DFT results

When W4S7Se (Pm) is calculated with DFT-LDA, the enthalpy of formation is -1.1 eV/atom.
When Ta2VN3 (P3) is calculated with r2SCAN meta-GGA, the enthalpy of formation is -1.3 eV/atom.
We ran r2SCAN+D3(BJ) on Al2TeSe (R3m) and found that its enthalpy of formation is -0.6 eV/atom.
When Ge2TiO6 (I4/mmm) is calculated with r2SCAN meta-GGA (remark: doubtful: it includes the strain energy of another functional's geometry), the enthalpy of formation is -1.8 eV/atom.